Simulation summary

Q: What does HISS+SOC give for the (0001) surface of SnSb3 in R-3m (11.0 Å film)?
A: The work function is 4.76 eV.

Task: estimate the HSE12s result for the (0 1 0) surface plane of Zr2TiC2 in C2/m, #12 (t_film = 4.7 Å).
Answer: work function 3.50 eV

Task: estimate the LDA result for the (1 1 0) surface plane of CaBi in P4/mmm, #123 (t_film = 10.5 Å).
Answer: work function 3.60 eV

Task: estimate the r2SCAN result for the (1 0 1) surface plane of RuRh4Al5 in P4/mmm, #123 (t_film = 11.7 Å).
Answer: work function 3.87 eV

Task: estimate the r2SCAN result for the (1 0 0) surface plane of Ba2VS4 in I4/mmm, #139 (t_film = 11.5 Å).
Answer: work function 4.41 eV

Q: What does r2SCAN give for the (1 0 0) surface plane of IrPdGe2 in Pmn2_1, #31 (t_film = 5.4 Å)?
A: The work function is 4.71 eV.

Task: estimate the HSE06 result for the (10-10) surface plane of Ti2CuAl3 in P6_3/mmc, #194 (t_film = 4.4 Å).
Answer: work function 4.06 eV

Task: estimate the HISS result for the (1 1 0) surface plane of TaNbW2 in Fm-3m, #225 (t_film = 11.3 Å).
Answer: work function 5.01 eV

Q: What does r2SCAN give for the (100) surface of MnFe2Ni3 in P4/nmm (7.0 Å film)?
A: The work function is 4.49 eV.

Task: estimate the r2SCAN result for the (1 0 0) surface plane of SrLa7 in Immm, #71 (t_film = 9.2 Å).
Answer: work function 2.75 eV

Q: What does HSE06 give for the (1 0 0) surface plane of BaGa4 in I4/mmm, #139 (t_film = 9.1 Å)?
A: The work function is 3.54 eV.

Task: estimate the PBEsol result for the (1 0 0) surface plane of TaSiP in P4/nmm, #129 (t_film = 8.5 Å).
Answer: work function 4.75 eV